With HSE06+D3, we obtain for Sn2CdHgSe4 (space group No. 6) a SnHgSe2–SnCdSe2 mixing energy (R3m endmembers as reference) of 0.408 meV/atom.
With SCAN0, we obtain for Sn4Cd3HgSe8 (space group No. 160) (remark: doubtful: it includes the strain energy of another functional's geometry) a SnHgSe2–SnCdSe2 mixing energy (R3m endmembers as reference) of 0.737 meV/atom.